Computed values

When the (11-20) facet of CuPt-ordered In0.5Ga0.5Sb (d_slab = 6.6 Å) is calculated with DFT (LDA), the average nearest-neighbor distance is 2.672 Å, the film thickness t from the outermost nuclear positions is 5.129 Å and the minimum distance between any two atoms is 2.613 Å.

We ran DFT (PBEsol) on Nb2SC MAX phase [P6_3/mmc, no. 194] and found that its electronic DOS in a window of about ±0.4 eV centered on the Fermi energy is 0.441 states/eV per atom.

When the (110) facet of YScInN3 [I4mm, no. 107] (d_slab = 4.7 Å) is calculated with DFT (PBE), the average nearest-neighbor distance is 2.225 Å, the film thickness t from the outermost nuclear positions is 2.440 Å and the minimum distance between any two atoms is 2.093 Å.

When the (001) facet of α-cristobalite-like CO2 (d_slab = 16.9 Å) is calculated with DFT (PBE), the CBM depth below vacuum is 3.54 eV.

When Sr6Ca3La5 [Pm, no. 6] is calculated with MS2 (remark: doubtful: it includes the strain energy of another functional's geometry), the formation energy referenced to the R3m phases of Sr3Ca4 and Sr3La4 is 63.68 meV per atom.

When Pb2HfZrO6 [R3m] is calculated with DFT (PBE), the electron effective mass m* is 0.36 m0.

When Cs2CuNbSe4 [Fddd, no. 70] is calculated with DFT (PBEsol), the ΔE_f is -0.97 eV atom⁻¹.

When the (110) facet of fluorite-type AuGa2 (d_slab = 8.8 Å) is calculated with DFT (PBE), the average nearest-neighbor distance is 2.692 Å, the film thickness t from the outermost nuclear positions is 6.887 Å and the minimum distance between any two atoms is 2.651 Å.

We ran DFT (PBE) on a neutral Se antisite on the Mg site in kieserite-type MgH2SeO5 (supercell of 36 atoms) and found that its calculated largest gap near E_F is 1.627 eV and its calculated energy of the lowest unoccupied state relative to the highest occupied state is 1.620 eV.

We ran PET-OMat-S (machine-learned potential) on GdCoNi4 [Cmmm, no. 65] and found that its average volume per atom is 13.7 Å^3/atom.

When TaWMo2P4 [Cm, no. 8] is calculated with revTPSS, the electronic DOS in a window of about ±0.4 eV centered on the Fermi energy is 0.457 states/eV per atom.

When the (110) surface of L10 PtFe [P4/mmm] (3.8 Å film) is calculated with DFT (PBEsol), the vacuum work function is 5.10 eV.

When the (11-20) facet of Ge2SiC [P3m1, no. 156] (d_slab = 8.8 Å) is calculated with DFT (LDA), the calculated E_gap is 0.00 eV.

We ran DFT (PBEsol) on ScTaGaAl [Pmm2, no. 25] and found that its v_t (polycrystal) is 2.908 km s⁻¹ and its Θ_D (elastic) is 373.9 K.

We ran DFT (PBEsol) on a neutral Te antisite on the Bi site in a sheet of SnBiSbTe4 (supercell of 28 atoms) and found that its vacuum work function is 4.82 eV.

We ran MACE-MPA-0 (machine-learned potential) on BaSr2Ti2SnO9 [P3m1] and found that its Θ_D (elastic) is 574.1 K.